Computed values

Crystal	Case	Method	Remark	Singlet–triplet electronic energy gap (ES − ET) [eV]
gaseous HfF(NH3)⁻	triplet, anion of: amminefluorohafnium	r2SCAN-D4//ωB97X-D3(BJ)	the singlet is spin-contaminated, so the true gap is probably about twice this; a ground state's spin is unsure; more diffuse functions might bind the anion more	0.01